With DFT-r2SCAN, we obtain for orthorhombic CaAl2Se2S2 [Cccm] a gap slope with pressure of -26.9 meV/GPa, a computed gap slope with log volume of 1.05 eV, a computed least direct gap slope with log volume of 0.64 eV and a hydrostatic bulk modulus of 38.9 GPa. With DFT-r2SCAN, we obtain for monoclinic La(SO4)Cl [P21/c] a gap slope with pressure of 54.6 meV/GPa, a computed gap slope with log volume of -2.80 eV, a computed least direct gap slope with log volume of -3.18 eV and a hydrostatic bulk modulus of 51.3 GPa. With DFT-r2SCAN, we obtain for monoclinic Ba5Pt2O9(O2) [C2/c] a gap slope with pressure of -0.2 meV/GPa, a computed gap slope with log volume of 0.02 eV, a computed least direct gap slope with log volume of -0.04 eV, a log moment slope with log volume of 0.29 and a hydrostatic bulk modulus of 86.8 GPa. With r²SCAN+rVV10, we obtain for Tl3BiCl6 [P42/m] a gap slope with pressure of -27.2 meV/GPa, a computed gap slope with log volume of 0.62 eV, a computed least direct gap slope with log volume of 0.93 eV and a hydrostatic bulk modulus of 22.8 GPa. Calculations on monoclinic Tl2PbZrS4 [C2/c] with r²SCAN+rVV10 yield a gap slope with pressure of -52.4 meV/GPa, a computed gap slope with log volume of 2.54 eV, a computed least direct gap slope with log volume of 2.84 eV and a hydrostatic bulk modulus of 48.5 GPa. Calculations on triclinic NaAgZr2F11 [P-1] with DFT-r2SCAN yield a gap slope with pressure of -17.5 meV/GPa, a computed gap slope with log volume of 0.45 eV, a computed least direct gap slope with log volume of 0.92 eV, a log moment slope with log volume of -0.08 and a hydrostatic bulk modulus of 25.5 GPa. Calculations on BaMgNiH4 [P213] with DFT-r2SCAN yield a gap slope with pressure of 10.7 meV/GPa, a computed gap slope with log volume of -0.54 eV, a computed least direct gap slope with log volume of -0.90 eV and a hydrostatic bulk modulus of 50.4 GPa. Calculations on monoclinic BaCuScTe3 [P21/m] with r²SCAN+rVV10 yield a gap slope with pressure of -26.9 meV/GPa, a computed gap slope with log volume of 1.10 eV, a computed least direct gap slope with log volume of 1.10 eV and a hydrostatic bulk modulus of 41.0 GPa.